Calculated properties

Experimentally, ZrN (Fm-3m) has a bulk modulus of 248 GPa.
Q: What does r²SCAN give for rocksalt ZrN?
A: The bulk elastic modulus is 264 GPa.

Q: What does r²SCAN give for Ti3Co2PdSi3 (Amm2) (remark: doubtful: two programs disagree under PBEsol)?
A: The optical constant k at λ = 589 nm is 3.205.

Task: estimate the PBEsol result for Pd₈SbP₂ (C2/m).
Answer: bulk elastic modulus 181 GPa

Task: estimate the PBEsol0 result for AgCdGaTe₂Se (Cc) (-1.5% isotropic strain within the (100) plane).
Answer: theoretical min. direct gap 1.562 eV

Task: estimate the MACE-MPA-0 (machine-learned potential) result for Y₅ScRh₃Pd₃ (Imm2).
Answer: average volume per atom 20.5 Å³/atom

Q: What does r2SCAN+rVV10 give for MoOBr₂ (C2/m) (+1.2% isotropic strain within the (100) plane)?
A: The average volume per atom is 21.7 Å³/atom.

Task: estimate the PET-OMAD-S (machine-learned potential) result for HfWSi₂C₄ (P3m1) (ordered P3m1 structure with 10% unlike-atom pairs).
Answer: average volume per atom 12.2 Å³/atom

Task: estimate the r²SCAN result for Ru₅Rh₃ (Im3̄m).
Answer: magnetization M 1.24 μ_B/atom